## amorphous In-Ga-Zn-O (In:Ga:Zn = 2:3:1), O atom (bonded to 1 In and 2 Ga at 1.87 to 2.26 Å), defect-free, melt-quenched sample 3
DFT-r2SCAN results
remark: such values missed their lab check; a learned potential made the glass; the sign means little, as η is near 1
oxygen-17 quadrupolar coupling C_Q: -3.13 MHz
asymmetry parameter η of the electric field gradient tensor: 0.94

## hexagonal indium(III) nitride [P6_3mc, No. 186], B4 structure, tensile axis ∥ [10-10], uniaxial stress state
DFT-PBEsol results
true stress at 1% tensile strain: 1.52 GPa
true stress at 2.5% tensile strain: 3.88 GPa
true stress at 5% tensile strain: 7.87 GPa
true stress at 7.5% tensile strain: 11.7 GPa
true stress at 10% tensile strain: 15.4 GPa
true stress at 12.5% tensile strain: 18.8 GPa

## HfO2 [Pca21], C on O's site, on the O site with 4 Hf neighbours at a mean 2.18 Å, net spin 0 μB at charge +2 and 1 μB at charge +1, in a metastable form at charge +1
HISS results
remark: it has rearranged away from the named sites; such values missed their lab check
FWHM at 0 K of the luminescence from hole capture by a centre of charge +1: 0.52 eV

## α-cristobalite SiO2(101) surface with a coverage of 4.9 F/nm², etch step (*O)3SiF + HF(g) + NH3(g) → (*O)2SiF2 + *OH + NH3(g) (HF breaking the Si-O back bond, with NH3 as the proton's relay), 1.63 nm² surface cell
RPBE//r²SCAN+rVV10 results
remark: r2SCAN+rVV10 missed its lab check on barriers; a higher saddle may lie on the way; the saddle covers only a later part of the step
activation barrier relative to the adsorbed reactants: 1.31 eV
transition state energy ETS referenced to the free reactants: 0.80 eV
overall reaction barrier, taken as the greatest climb from any state to a later one on the energy profile including desorption: 1.31 eV